{"formula": "orthorhombic Ga₃PAsSb", "sg": "Imm2, no. 44", "xc": "r²SCAN", "direction-averaged hole mass m_h (harmonic mean) [m0]": 0.124}
{"formula": "tetragonal Ga₂Al₃P₅", "sg": "I4̄m2, no. 119", "case": "under 6 GPa", "xc": "PBE", "static dielectric constant ε_0": 11}